Simulation summary

crystal; symmetry; theory; remark; energy of mixing ΔE_mix (reference states: SnTe and GeTe, both in space group Fm-3m) [meV atom⁻¹]
SnGeTe2; P4/mmm, tetragonal; DFT-r2SCAN; doubtful: the cell and its end members may not have kept one structure; 27.01
SnGe3Te4; Pm-3m, cubic; DFT-HSE06; doubtful: it includes the strain energy of another functional's geometry; 31.97
Sn3GeTe4; Pm-3m, cubic; DFT-HSE06; doubtful: it includes the strain energy of another functional's geometry; 28.86